DFT results

PtNiGeSi [#26], shear strain of +0.75% between the [001] and [100] directions by MACE-MPA-0 (machine-learned potential) => ΔE vs. the undeformed cell 0.197 meV atom⁻¹, shear component of the stress tensor 0.584 GPa
NbVN2 [#174], ε_biax = +3% in the (0001) plane, all other strains zero by PET-OMat-S (machine-learned potential) => ΔE vs. the undeformed cell 39.23 meV atom⁻¹, direction-averaged in-plane stress σip (positive for tension) 19.79 GPa
α-cristobalite SiO2 [#96], -2% uniaxial strain parallel to [110] by Vashishta (force field) => ΔE vs. the undeformed cell 0.902 meV atom⁻¹, longitudinal stress in uniaxial tension (+) or compression (−) -1.050 GPa
WMoSSe3 [#156], biaxially strained by -1% in the (0001) plane by PBE+D3(BJ) => ΔE vs. the undeformed cell 3.114 meV atom⁻¹, direction-averaged in-plane stress σip (positive for tension) -2.522 GPa
TiVO4 [#26], biaxially strained by +2% in the (001) plane by MACE-MPA-0 (machine-learned potential) => ΔE vs. the undeformed cell 3.425 meV atom⁻¹, direction-averaged in-plane stress σip (positive for tension) 2.521 GPa
TiSiC2 [#156], biaxially strained by -0.8% in the (0001) plane by PET-OMAD-S (machine-learned potential) => ΔE vs. the undeformed cell 1.668 meV atom⁻¹, direction-averaged in-plane stress σip (positive for tension) -2.948 GPa
ordered Zr0.25Ti0.75O2 [#115], under uniaxial strain of +1.5% in the [110] direction, other dimensions fixed by PET-OMat-S (machine-learned potential) => ΔE vs. the undeformed cell 2.303 meV atom⁻¹, longitudinal stress in uniaxial tension (+) or compression (−) 3.914 GPa
Ge2SiC [#115], biaxially strained by -1% in the (001) plane by PET-MAD-S 1.6 (machine-learned potential) => ΔE vs. the undeformed cell 1.788 meV atom⁻¹, direction-averaged in-plane stress σip (positive for tension) -1.803 GPa
FeCoPtNi [#47], biaxially strained by +1.5% in the (001) plane by EAM (force field) => ΔE vs. the undeformed cell 1.676 meV atom⁻¹, direction-averaged in-plane stress σip (positive for tension) 1.438 GPa
ordered Mg0.5Zn0.5O [#166], under uniaxial strain of -2.25% in the [0001] direction, other dimensions fixed by DFT (PBEsol) => ΔE vs. the undeformed cell 5.103 meV atom⁻¹, longitudinal stress in uniaxial tension (+) or compression (−) -7.425 GPa
cubic spinel Ge3N4, biaxially strained by -1.5% in the (001) plane by PET-MAD-S 1.6 (machine-learned potential) => ΔE vs. the undeformed cell 5.942 meV atom⁻¹, direction-averaged in-plane stress σip (positive for tension) -6.545 GPa
B2 AuCd, biaxially strained by +2.4% in the (001) plane by PET-MAD-S 1.6 (machine-learned potential) => ΔE vs. the undeformed cell 0.391 meV atom⁻¹, direction-averaged in-plane stress σip (positive for tension) 0.220 GPa
Ta2NbRu3 [#123], shear strain of +0.75% between the [100] and [001] directions by PET-MAD-S 1.6 (machine-learned potential) => ΔE vs. the undeformed cell 0.133 meV atom⁻¹, shear component of the stress tensor 0.328 GPa
corundum-type In2S3, ε_biax = +2% in the (10-10) plane, all other strains zero by PET-OMat-S+D3(BJ) (machine-learned potential) => ΔE vs. the undeformed cell 8.739 meV atom⁻¹, direction-averaged in-plane stress σip (positive for tension) 3.008 GPa
Ga3Al2P3As2 [#160], shear strain of +1.5% between the [0001] and [1-100] directions by PET-OMAD-S+D3(BJ) (machine-learned potential) => ΔE vs. the undeformed cell 0.545 meV atom⁻¹, shear component of the stress tensor 0.546 GPa
As4S4TeSe [#44], -3% uniaxial strain parallel to [100] by DFT-LDA (remark: doubtful: it relaxed to a cell whose proportions differ from the given one's by over 8%) => ΔE vs. the undeformed cell 7.114 meV atom⁻¹, longitudinal stress in uniaxial tension (+) or compression (−) -3.325 GPa
TaNbO5 [#11], -2.4% uniaxial strain parallel to [010] by DFT (PBEsol) => ΔE vs. the undeformed cell 6.293 meV atom⁻¹, longitudinal stress in uniaxial tension (+) or compression (−) -5.824 GPa
K2PbSnO3 [C2], +2% biaxial strain in the (001) plane by SevenNet-l3i5 (machine-learned potential) => ΔE vs. the undeformed cell 1.801 meV atom⁻¹, direction-averaged in-plane stress σip (positive for tension) 0.615 GPa
GeSc2Te4 [#119], biaxially strained by +1.6% in the (001) plane by MACE-MPA-0 (machine-learned potential) => ΔE vs. the undeformed cell 4.975 meV atom⁻¹, direction-averaged in-plane stress σip (positive for tension) 1.622 GPa
TiGe2O6 [#5], biaxially strained by -2% in the (010) plane by SevenNet-l3i5 (machine-learned potential) => ΔE vs. the undeformed cell 2.307 meV atom⁻¹, direction-averaged in-plane stress σip (positive for tension) -1.129 GPa
InAlPAs [R3m], -1% biaxial strain in the (10-10) plane by GFN1-xTB (tight binding) => ΔE vs. the undeformed cell 0.645 meV atom⁻¹, direction-averaged in-plane stress σip (positive for tension) -0.569 GPa
GeSi3O8 [Cmmm], -1.5% biaxial strain in the (010) plane by PET-MAD-S 1.6 (machine-learned potential) => ΔE vs. the undeformed cell 9.832 meV atom⁻¹, direction-averaged in-plane stress σip (positive for tension) -13.27 GPa
ordered Ta0.25Nb0.75O2 [#65], biaxially strained by -1% in the (001) plane by SevenNet-l3i5 (machine-learned potential) => ΔE vs. the undeformed cell 2.272 meV atom⁻¹, direction-averaged in-plane stress σip (positive for tension) -2.955 GPa
Na2Ge2Se5 [#63], -0.8% uniaxial strain parallel to [010] by MACE-MPA-0 (machine-learned potential) => ΔE vs. the undeformed cell 0.064 meV atom⁻¹, longitudinal stress in uniaxial tension (+) or compression (−) -0.101 GPa